DFT results

## Sb4Ta5 (No. 87)
r²SCAN, from the optical spectrum results
free-carrier plasma frequency ω_p: 2.88 eV

## CaCo2Mn2O8 (No. 44)
r²SCAN+U results
modulus of elasticity in shear: 41 GPa
Young's modulus E: 112 GPa